zinc-blende SiGe (#216), S_Si, an ordered alloy, charge 0, Td symmetry; PBEsol at r2SCAN's lattice (remark: the cell may be too small; may depend on the cell's size and k-points); average S–Ge bond length over 4 bonds to the defect S: 2.515 Å